First-principles data

With r²SCAN, we obtain for tetragonal BaBiHNa₂ [P4/mmm, no. 123] a ΔEf of -0.6 eV/atom.
With optB86b-vdW, we obtain for trigonal AsI₂PTe₂ [P3m1, no. 156] a ΔEf of 0.0 eV/atom.
Calculations on cubic Br₆Cs₂Po [Fm3̄m, no. 225] with r2SCAN+rVV10 yield a ΔEf of -1.3 eV/atom.
Calculations on MnBe2 [Fd-3m] with r²SCAN yield a ΔEf of -0.2 eV/atom.
With r2SCAN+rVV10, we obtain for rhombohedral KPb [R3̄m, no. 166] a ΔEf of -0.1 eV/atom.
Calculations on monoclinic ClHg₂O [C2/m, no. 12] with r2SCAN+rVV10 yield a ΔEf of -0.6 eV/atom.
With r²SCAN, we obtain for tetragonal AsBe₂Na₂P [P4mm, no. 99] a ΔEf of -0.5 eV/atom.
Calculations on tetragonal B₂Hf₂Mo [P4/mbm, no. 127] with GGA-PBEsol yield a ΔEf of -0.7 eV/atom.